Calculated properties

Mo2AlB2 (space group P4/mbm) was studied in r²SCAN, where its computed band gap equals 0.00 eV.
orthorhombic Mg5Rh6Ge (space group Immm) was studied in r²SCAN, where its resistivity times mean free path along worst axis equals 12.1 ×10⁻¹⁶ Ω m².
cubic NiFeCr4S8 (space group F-43m) was studied in r²SCAN, where its computed whole band gap of the insulating spin equals 0.91 eV.
Within r²SCAN, tetragonal BaAg3Si (space group I4mm) is found to have a field gradient Vzz (Ba) of -4.28 ×10²¹ V/m², a field gradient's asymmetry (Ba) of 0.00, a quadrupole coupling size (Ba) of 24.4 MHz, a highest NQR line (Ba) of 12.2 MHz, a field gradient Vzz (Si) of 1.68 ×10²¹ V/m² and a field gradient's asymmetry (Si) of 0.00.